AgZnCdAlS₄ in I4̄, No. 82 by r2SCAN-L -> ΔE_mix vs. I4̄2m AgZn₂AlS₄ and I4̄2m AgCd₂AlS₄ -3.551 meV per atom
LuTaO₄ in C2/m, No. 12, (0 0 1)-oriented surface, 13.4 Å thick film by hybrid DFT (HSE06) -> surface formation energy 1.23 J m-2
ordered Sc₀.₂₅In₀.₂₅Al₀.₅N in P3m1, No. 156, (112̄0)-oriented surface, 8.3 Å thick film by DFT (r2SCAN) -> nearest-neighbor distance averaged over all atoms 1.907 Å, separation of the film's two opposite outermost atomic planes 7.031 Å, separation of the closest pair of atoms 1.791 Å
AuAg₅ in P4/mmm, No. 123, (1 0 1)-oriented surface, 11.2 Å thick film by DFT (r2SCAN) -> work function φ 4.25 eV
Lu2MnSe4 in I41/amd by DFT (PBEsol) -> maximum local spin moment 4.253 Bohr magnetons
La₂Pd₂Ge, (100)-oriented film, ca. 11 Å thick, in the ordered crystal's own setting, outermost La sites occupied by Y by hybrid DFT (HSE06) -> work function φ 3.12 eV
Ti₅MoSi₄ in P4/m, No. 83 by DFT (PBEsol) -> density of states N(E) averaged over approximately EF ± 0.4 eV 0.549 states/eV per atom
TiP₂O₆F₂ in P3̄, No. 147, isolated sheet, 1-layer slab by SevenNet-l3i5+D3(BJ) (machine-learned potential) -> formation energy from the elements -2.57 eV per atom
ordered In₀.₇₅Ga₀.₂₅Se₀.₇₅S₀.₂₅ in Pm, No. 6, isolated sheet, thickness of 2 layers by r2SCAN+D3(BJ) -> electron band mass 0.18 mₑ
AmCl3 in P63/m, (0001) surface, 8.2 Å film by PBEsol+SOC -> net magnetization 1.41 μB/atom
Ba₂TiS₃Se in Immm, No. 71, (0 1 0)-oriented surface, 9.8 Å thick film by hybrid DFT (HSE06) -> calculated smallest direct gap 1.482 eV
MoCoNi₂ in I4/mmm, No. 139, (1 0 0)-oriented surface, 8.7 Å thick film by hybrid DFT (HSE06) -> work function φ 4.56 eV
Cs₂Pb₂STe₂ in C2/m, No. 12, neutral Cs-site vacancy, 28-atom host supercell, chemical potentials taken from the elemental phases by r2SCAN+rVV10 (remark: doubtful: it relaxed to a cell whose proportions differ from the given one's by over 8%) -> formation energy 2.60 eV
WMo₂VS₈ in P3m1, No. 156, neutral S-site vacancy (site 6 of 8), 36 atoms/cell by r2SCAN+D3(BJ) -> density of states N(E) averaged over approximately EF ± 0.4 eV 0.133 states/eV per atom, spin polarization ratio near the Fermi energy -39.51 %, M_tot per cell 2.885 Bohr magnetons, maximum local spin moment 0.945 Bohr magnetons
SrYAgSTe₂ in Cmcm, No. 63, (0 1 0)-oriented surface, 14.3 Å thick film by r2SCAN+D3(BJ) (remark: doubtful: it includes the strain energy of another functional's geometry) -> surface formation energy 0.72 J m-2
VN in I41md by HISS -> calculated widest band gap in the vicinity of the Fermi level 0.561 eV, calculated gap between the highest occupied and lowest unoccupied levels 0.561 eV; vs measured: VN (NaCl type, Fm-3m): band gap 0 eV (a metal, no gap)